Computed values

* rhombohedral BiFeO₃(112̄0) contacted by 3C-Ag(110): r²SCAN+rVV10 with HSE06 band edges (remark: this method failed a lab check: a barrier's change between two metals on one substrate) Schottky barrier Φn 0.99 eV, Schottky barrier Φp 2.39 eV
* Al substituting for Si at the C54-TiSi₂(010)/Si(001) interface, 2D concentration of 1.35×10¹⁴ atoms per cm²: r²SCAN (remark: an idealized interface; this method failed its lab check) n-type Schottky barrier height 0.33 eV, barrier height for hole injection from the contact 0.45 eV
* Hf₃Si₂ contact to Si(111), with interfacial Al: r²SCAN with HSE06 band edges (remark: this method failed its lab check) Schottky barrier Φn 0.40 eV, Schottky barrier Φp 0.72 eV
* Ti₃Pd₅ contact to ZnO(101̄0): r²SCAN with HSE06 band edges (remark: this method failed its lab check) Schottky barrier Φn -0.35 eV, Schottky barrier Φp 2.85 eV
* Pnma SrRuO3(010) on P-4m2 Ga2AsP(001) [zincblende (100)]: r²SCAN+rVV10 with HSE06 band edges (remark: this method failed a lab check: a barrier's change between two metals on one substrate) Schottky barrier Φn 0.84 eV, Schottky barrier Φp 0.92 eV
* Pd(001) on a ZrO₂(210) (polar orthorhombic hafnia type) substrate: r²SCAN+rVV10 with HSE06 band edges Schottky barrier Φn 2.70 eV
* orthorhombic perovskite GdGaO₃(110) contacted by D0a Cu₃Al(100): r²SCAN+rVV10 with HSE06 band edges (remark: this method failed a lab check: a barrier's change between two metals on one substrate; 4f levels left out) Schottky barrier Φn 2.13 eV, Schottky barrier Φp 3.69 eV
* P6/mmm BaAg5(10-10) on R-3m KLaS2(10-14): r²SCAN+rVV10 with HSE06 band edges (remark: this method failed a lab check: a barrier's change between two metals on one substrate) Schottky barrier Φn 1.11 eV, Schottky barrier Φp 2.33 eV
* monoclinic Al₂O₃(100) contacted by orthorhombic Cu₃Sn(001): r²SCAN+rVV10 with HSE06 band edges (remark: this method failed a lab check: a barrier's change between two metals on one substrate) Schottky barrier Φn 2.77 eV, Schottky barrier Φp 3.87 eV
* HfAl3 on Cd2SeTe(110): r²SCAN with HSE06 band edges (remark: this method failed its lab check) Schottky barrier Φn -0.10 eV, Schottky barrier Φp 1.20 eV
* Al_Ge or Al_Si substitutional defect at the PtSi(110)/Si₀.₅Ge₀.₅(111) interface, 2D concentration of 1.25×10¹⁴ atoms per cm²: r²SCAN (remark: the Fermi level reaches a band edge; an idealized interface; this method failed its lab check) n-type Schottky barrier height 0.66 eV, barrier height for hole injection from the contact -0.07 eV
* CuAu(101) on HfO2(001) (tetragonal zirconia structure): r²SCAN+rVV10 with HSE06 band edges Schottky barrier Φn 1.87 eV